Simulation summary

compound  symmetry  method  E_f [eV atom⁻¹]
tetragonal LaBiAl2O6  #132  r2SCAN+D3(BJ)  -2.98